Simulation summary

crystal  symmetry  case  theory  remark  result
CaCd7Al4As4S8  R3m, rhombohedral  gap: HSE06, wavelength: 589, thickness: 500  r²SCAN+rVV10  -  theoretical Kane parameter E_p for the transition across the lowest direct bandgap 3.39 eV
NaMg4  Pbcm, orthorhombic  -  r²SCAN  -  average volume per atom 25.5 Å3/atom
ordered Ba1.5Sr0.5MgIrO6  Pn-3m, cubic  (221) facet  r²SCAN  may be polar  γ_surf 1.33 J m-2
Mn2Si  F-43m, cubic  -  HSE06  -  theoretical bandgap energy 0.00 eV
Ta3N2  P31m, trigonal  -  r²SCAN  -  crystal density 15.43 g cm⁻³; formation energy ΔE_cp relative to the most competing phases 52 meV atom⁻¹; cohesive energy E_c 7.80 eV atom⁻¹; DOS at E_F 0.26 per eV per atom
Ca2V3O8  C2/m, monoclinic  -  r²SCAN+U  -  compression modulus 132 GPa
Mn2TiAl  Fm-3m, cubic  (210) facet  r²SCAN  -  workfunction 3.84 eV
LiCuIn2Te4  I-4, tetragonal  reaction: uptake_O2  the RPA on a reaction (on r²SCAN's orbitals)  -  energy released by reactive uptake of O2 in the random-phase approximation 4.89 eV per molecule
Fe2O(AsO4)  C2/c, monoclinic  -  r²SCAN+U  -  theoretical bandgap energy 0.91 eV
ZnFeAl2Te6  P2, monoclinic  -  r²SCAN+rVV10  -  average volume per atom 28.9 Å3/atom
ordered In0.5Al0.5Se  I4/mcm, tetragonal  -  optB86b-vdW  -  formation energy from the elements -0.70 eV atom⁻¹
TlIn3Al4Se8  P-1  -  r²SCAN+rVV10  -  compression modulus 35 GPa